compound & case & method & result \\
\hline
[Cr(C2H3N3)(OH)(H2O)4]²⁺(aq) & octahedral, quartet, ligand bound by 1 ring N, protonated at ring N; ligand, in any protonation state: 1,2,4-triazole & ωB97M-V/SMD//B3LYP-D4 with no outer waters & Wiberg bond order from Cr to the ligand's ring N 0.40; Wiberg bond order from Cr to hydroxide 0.69; lowest Wiberg bond order from Cr to water 0.26; highest Wiberg bond order from Cr to water 0.33 \\
[Cr(C2H3N3)(H2O)5]³⁺(aq) & octahedral, quartet, ligand bound by 1 ring N, protonated at ring N; ligand, in any protonation state: 1,2,4-triazole & ωB97M-V/SMD//B3LYP-D4 with no outer waters & Wiberg bond order from Cr to the ligand's ring N 0.44; lowest Wiberg bond order from Cr to water 0.33; highest Wiberg bond order from Cr to water 0.36 \\
[Cr(C3H4N2)(H2O)5]³⁺(aq) & octahedral, quartet, ligand bound by 1 ring N, protonated at ring N; ligand, in any protonation state: pyrazole & ωB97M-V/SMD//B3LYP-D4 with no outer waters & Wiberg bond order from Cr to the ligand's ring N 0.46; lowest Wiberg bond order from Cr to water 0.32; highest Wiberg bond order from Cr to water 0.36 \\